* magnesium tetraphosphide [P21/c]: r2SCAN, averaged at 300 K average effective mass of holes 0.50 m0
* HgGaBSe4 [I-4]: r2SCAN+rVV10 density ρ 6.37 g cm⁻³, E_compound − E_competing phases 13 meV per atom, E_coh per atom 3.38 eV atom⁻¹
* SrCuSb2 [P4/nmm]: r²SCAN magnetization M 0.00 μB per atom
* alpha-hafnium nitride iodide: a calculation of effective masses (r2SCAN on HSE06+D3's structure, without spin-orbit coupling) (remark: or more) effective electron mass mn* in the direction of largest mass 50 m0
* lithium uranate [Cmmm], temperature: 300: Boltzmann equation in PET-OMat, on a structure that the potential relaxed and DFT didn't mean LTC at room temperature (phonon Boltzmann equation, machine-learned force field) 13.53 W/(m·K), largest eigenvalue of the κl tensor at room temperature (MLIP + BTE) 25.42 W/(m·K), min. principal κL (300 K, BTE, MLIP) 7.22 W/(m·K), ratio of κL along the most conductive direction to that along the least conductive at room temperature (Boltzmann transport, ML interatomic potential) 3.52, average lattice thermal conductivity without isotope scattering at room temperature from the Boltzmann transport equation with a machine-learned interatomic potential 13.61 W/(m·K), average phonon linewidth as a percentage of frequency at room temperature from a BTE calculation with a machine learning potential (MLP) 2.0 %
* Sc(CN2)F [C2/m]: HSE (remark: without LO-TO splitting) maximum zone-center phonon frequency (no LO-TO splitting) 2104 1/cm
* silver(I) tungstate [P31m]: r²SCAN formation enthalpy -1.35 eV atom⁻¹ [experiment: Ag2WO4 (phase not stated): formation enthalpy = -221.2 kcal/mol (298 K)]
* scandium tantalum carbide ScTa2C3 [P-3m1]: GGA-PBEsol electrical resistivity at 300 K 20.4 uOhm cm